Simulation summary

Compound & Space group & Case & Functional & Result \\
\hline
CsMgI$_3$ (cesium magnesium triiodide) & #194 & - & r2SCAN+rVV10 & volume 40.1 Å³/atom \\
BaZn(PO$_4$)F & #9 & - & DFT-r2SCAN & volume 14.0 Å³/atom \\
Mg8B12O25Te & P-43m & - & DFT-r2SCAN & density 3.14 g/cm³; energy above competing phases 56 meV/atom; cohesive energy 6.15 eV/atom \\
spinel MgV$_2$O$_4$(100) & - & slab: large & RPBE & adsorption energy of H by RPBE 0.22 eV \\